First-principles data

Within HSE06 ΔSCF on r2SCAN+rVV10 geometries, a C atom (in C4F5; bonded to 2 C, and to O of the surface) of reacted hexafluorobutadiene (split into C4F5 (on O) and F (on Hf)) on aminated (001)-oriented monoclinic HfO2 with surface densities of 3.8 nm⁻² for bridging NH2 and 3.8 nm⁻² for bridging OH (adsorbed at an areal density of 0.95/nm²) (remark: its lab check passed, but had no case like this; the surface is metastable, as it has a lower form; other products may be lower) is found to have a C 1s core-level binding energy (CLBE, from the surface's pre-adsorption vacuum level, aligned to one measured peak) of 291.24 eV. Within r2SCAN ΔSCF on r2SCAN+rVV10 geometries, a C atom (in CH3In; bonded to 3 H and In) of reacted InMe3 (split into CH3In (on Cu) and 2 × CH3 (on Cu)) on pristine Cu(100) (adsorbed at an areal density of 0.99/nm²) (remark: its lab check passed, but had no case like this; other products may be lower; a charge-transfer final state, so the main line may lie higher) is found to have a C 1s core-level binding energy (CLBE, Fermi-level reference, aligned to one measured peak) of 283.85 eV. A C atom (in C2H5OSb; bonded to 3 H and C) of the adsorbed product of the step O-H* + O-Sb(OEt)2* → (O)2Sb(OEt)* + EtOH (earlier: Sb(OEt)3 binds at O-H and loses OEt as EtOH) on a-SiO2 with OH coverage of 4.1 nm⁻² (adsorbed at an areal density of 0.69/nm²) was studied in PBEsol ΔSCF on r2SCAN+rVV10 geometries (remark: its lab check passed, but had no case like this; one small patch, and a learned potential made the glass; the surface is metastable, as it has a lower form; the product may have lower forms; less sure, as electrons probably drifted into a level that the hole pulls down), where its C 1s core-level binding energy (CLBE, from the surface's pre-adsorption vacuum level, aligned to one measured peak) equals 290.27 eV. A C atom (bonded to 3 H and C; one of 3 alike) of intact adsorbed dicobalt hexacarbonyl tert-butylacetylene on Ge(100)-p(2×2) (clean, buckled dimers) (adsorbed at an areal density of 0.78/nm²) was studied in PBEsol ΔSCF on r2SCAN+rVV10 geometries (remark: its lab check passed, but had no case like this; partly dissociated, with a bond stretched by over 18%), where its C 1s core-level binding energy (CLBE, from the surface's pre-adsorption vacuum level, aligned to one measured peak) equals 288.79 eV. Within HSE06 ΔSCF on r2SCAN+rVV10 geometries, a C atom (in C4H10Al; bonded to 2 H, C and Al; one of 2 alike) of reacted AlEt3 (split into C4H10AlF (with F from the slab, on F) and C2H5 (on Si)) on β-Si3N4(0001) with 6.0 F and 6.0 NH per nm² (coverage 0.67 per nm²) (remark: its lab check passed, but had no case like this; other products may be lower) is found to have a C 1s core-level binding energy (CLBE, from the surface's pre-adsorption vacuum level, aligned to one measured peak) of 288.63 eV. Within HSE06 ΔSCF on r2SCAN+rVV10 geometries, a C atom (bonded to H, O and 2 C) of intact adsorbed AlMe2(OiPr) on a-Al2O3 with F coverage of 7.2 nm⁻² (adsorbed at an areal density of 0.90/nm²) (remark: its lab check passed, but had no case like this; one small patch, and a learned potential made the glass; the surface is metastable, as it has a lower form; a bond of the surface opens) is found to have a C 1s core-level binding energy (CLBE, from the surface's pre-adsorption vacuum level, aligned to one measured peak) of 292.83 eV. Within PBEsol ΔSCF on r2SCAN+rVV10 geometries, a C atom (in C2H3O2; bonded to 2 O and C) of the adsorbed product of the step OH* + AcOH → OAc* + H2O on hydroxylated wurtzite ZnO(0001), with 5.6 bridging OH per nm² (coverage 0.92 per nm²) (remark: the slab has an unscreened polarization field; the slab's own field lowers the top's lines by roughly 0.2 eV against the substrate's; the product may have lower forms; less sure, as electrons probably drifted into a level that the hole pulls down) is found to have a C 1s core-level binding energy (CLBE, from the surface's pre-adsorption vacuum level, aligned to one measured peak) of 291.68 eV. Within HSE06 ΔSCF on r2SCAN+rVV10 geometries, a C atom (in C6H16N2Ti; bonded to 3 H and N; 2.2 Å above the adsorbate-free surface's top heavy atom) of the adsorbed product of the step O-H* + O-Ti(NEtMe)3* → (O)2Ti(NEtMe)2* + HNEtMe (earlier: Ti(NEtMe)4 binds at O-H and loses NEtMe as HNEtMe) on hydroxylated anatase TiO2(001), with 4.7 terminal OH per nm² (coverage 0.78 per nm²) (remark: its lab check passed, but had no case like this; the real surface's full reconstruction is left out; the product may have lower forms) is found to have a C 1s core-level binding energy (CLBE, from the surface's pre-adsorption vacuum level, aligned to one measured peak) of 290.56 eV. Within PBEsol ΔSCF on r2SCAN+rVV10 geometries, a C atom (bonded to 3 H and Al; one of 2 alike) of intact adsorbed AlMe2Cl on bare Si0.5Ge0.5(100), with buckled dimers (p(2×2)) (coverage 0.82 per nm²) (remark: its lab check passed, but had no case like this; one random arrangement of the alloy; at best metastable, as a reacted form is lower) is found to have a C 1s core-level binding energy (CLBE, from the surface's pre-adsorption vacuum level, aligned to one measured peak) of 288.36 eV. Within r2SCAN ΔSCF on r2SCAN+rVV10 geometries, a C atom (in C2H6N; bonded to 3 H and N; C-N 1.45 Å; one of 2 alike) of reacted Sn(NMe2)4 (split into C4H12N2Sn (on Al and N), C2H6N (on Al and N) and C2H6N (on Al)) on pristine AlN(10-10) (adsorbed at an areal density of 0.59/nm²) (remark: its lab check passed, but had no case like this; other products may be lower) is found to have a C 1s core-level binding energy (CLBE, from the surface's pre-adsorption vacuum level, aligned to one measured peak) of 290.58 eV. Within r2SCAN ΔSCF on r2SCAN+rVV10 geometries, a C atom (bonded to H and 2 C, and to W of the surface; C-C 1.50 to 1.52 Å, C-surface W 2.24 Å; one of 2 alike) of intact adsorbed RuCp2 on pristine W(110) (adsorbed at an areal density of 0.88/nm²) (remark: its lab check passed, but had no case like this; partly dissociated, with a bond stretched by over 18%) is found to have a C 1s core-level binding energy (CLBE, Fermi-level reference, aligned to one measured peak) of 283.72 eV. Within PBEsol ΔSCF on r2SCAN+rVV10 geometries, a C atom (bonded to 3 H and N; C-N 1.44 Å; one of 6 alike) of intact adsorbed Zr(NMe2)4 on F–Si(100)(2×1) with one Si–F bond per dimer atom (adsorbed at an areal density of 0.85/nm²) (remark: its lab check passed, but had no case like this; at best metastable, as a reacted form is lower) is found to have a C 1s core-level binding energy (CLBE, from the surface's pre-adsorption vacuum level, aligned to one measured peak) of 291.48 eV. Within r2SCAN ΔSCF on r2SCAN+rVV10 geometries, a C atom (bonded to 3 H and C) of intact adsorbed Pt(MeCp)Me3 on bare Mo(110) (coverage 0.89 per nm²) (remark: its lab check passed, but had no case like this; partly dissociated, with a bond stretched by over 18%) is found to have a C 1s core-level binding energy (CLBE, Fermi-level reference, aligned to one measured peak) of 285.05 eV. A C atom (in CH3Al; bonded to 3 H and Al) of the adsorbed product of the step O-H* + O-AlMe2* → (O)2AlMe* + CH4 (earlier: AlMe3 monomer binds at O-H and loses Me as CH4) on amorphous Ta2O5 with 4.7 OH per nm² (coverage 0.79 per nm²) was studied in HSE06 ΔSCF on r2SCAN+rVV10 geometries (remark: its lab check passed, but had no case like this; one small patch, and a learned potential made the glass; the surface is metastable, as it has a lower form; the product may have lower forms), where its C 1s core-level binding energy (CLBE, from the surface's pre-adsorption vacuum level, aligned to one measured peak) equals 288.26 eV. Within HSE06 ΔSCF on r2SCAN+rVV10 geometries, a C atom (bonded to 3 H and C; one of 3 alike) of intact adsorbed (3-aminopropyl)triethoxysilane on hydroxylated (-111) surface of monoclinic ZrO2 with 4.5 bridging OH groups per nm² (adsorbed at an areal density of 0.75/nm²) (remark: its lab check passed, but had no case like this; a bond of the surface opens) is found to have a C 1s core-level binding energy (CLBE, from the surface's pre-adsorption vacuum level, aligned to one measured peak) of 290.03 eV. A C atom (bonded to H, 2 C and Co; C-C 1.46 Å, C-Co 2.11 Å) of intact adsorbed CoCp2 on pristine Ru(0001) (adsorbed at an areal density of 0.99/nm²) was studied in r2SCAN ΔSCF on r2SCAN+rVV10 geometries (remark: its lab check passed, but had no case like this; may be in another magnetic state), where its C 1s core-level binding energy (CLBE, Fermi-level reference, aligned to one measured peak) equals 284.76 eV.